{"compound": "CoNi₃Si₄", "space_group": "#146", "method": "r2SCAN meta-GGA", "atomic volume [Å^3/atom]": 11}